Simulation summary

Within RPBE, C54 TiGe2 (lattice parameters ordered a < b < c) (remark: not checked against measurements) is found to have an areal ballistic conductance for transport normal to the (001) plane of 0.469 ×10¹⁵ S/m², an areal ballistic conductance for transport normal to the (100) plane of 0.563 ×10¹⁵ S/m², an areal ballistic conductance for transport normal to the (010) plane of 0.487 ×10¹⁵ S/m², an areal ballistic conductance for transport normal to the (110) plane of 0.543 ×10¹⁵ S/m², an areal ballistic conductance for transport normal to the (101) plane of 0.533 ×10¹⁵ S/m² and an areal ballistic conductance for transport normal to the (011) plane of 0.518 ×10¹⁵ S/m².

Within PBEsol, HfRuGe (space group P-62m) (r2SCAN structure) is found to have an areal ballistic conductance for transport normal to the (0001) plane of 0.756 ×10¹⁵ S/m², an areal ballistic conductance for transport normal to the (10-10) plane of 0.196 ×10¹⁵ S/m², an areal ballistic conductance for transport normal to the (11-20) plane of 0.192 ×10¹⁵ S/m² and an areal ballistic conductance for transport normal to the (10-11) plane of 0.657 ×10¹⁵ S/m².

MoCo2B4 (space group Immm) (crystal structure from r²SCAN, cell edges a, b, c in order of increasing length) was studied in PBEsol, where its areal ballistic conductance for transport normal to the (111) plane equals 0.570 ×10¹⁵ S/m².

Within r2SCAN, Lu3Ru (space group Pnma) (r2SCAN structure, axes c < a < b) is found to have an areal ballistic conductance for transport normal to the (111) plane of 0.191 ×10¹⁵ S/m².